Calculated properties

crystal; system; theory; remark; result
the reaction Ir(acac)(CO)2* → Ir(acac)(CO)* + CO* on Ir(211) precovered with 2.2 Si per nm²; 1.82 nm² cell, acac: acetylacetonate; optB88-vdW//rev-vdW-DF2; the same calculation in rev-vdW-DF2 missed its lab check on clean surfaces' barriers; "activation energy (Ea) relative to the adsorbed reactant state 0.09 eV; ETS − E(gas-phase reactant) -3.22 eV"
dissociation of adsorbed H2O2 into adsorbed OOH and H on the Rh(111) surface precovered with 1.9 MeCp ligands per nm²; 1.57 nm² cell; rev-vdW-DF2; this method missed its lab check on clean surfaces' barriers; activation energy (Ea) relative to the adsorbed reactant state 0.49 eV
the reaction SiH3Cl* → SiH2Cl* + H* on Co/Si-terminated CoSi(100) precovered with 0.6 iPr-dad per nm²; 1.56 nm² cell, iPr-dad: 1,4-diisopropyl-1,4-diazabutadiene; optB88-vdW//rev-vdW-DF2; "the same calculation in rev-vdW-DF2 missed its lab check on clean surfaces' barriers; it may split as it lands"; activation energy (Ea) relative to the adsorbed reactant state 0.37 eV
reaction Ru(acac)3* → Ru(acac)2* + acac* on Al-terminated RuAl(100) precovered with 22.3 Ru per nm²; 1.61 nm² cell, acac: acetylacetonate; optB88-vdW//rev-vdW-DF2; "the same calculation in rev-vdW-DF2 missed its lab check on clean surfaces' barriers; the barrier may be too high, as the path starts above the reactants' lowest state; the search may have missed a lower arrangement of the layer; only an estimate, as no saddle converged"; "activation energy (Ea) relative to the adsorbed reactant state 0.42 eV; ETS − E(gas-phase reactant) -6.76 eV"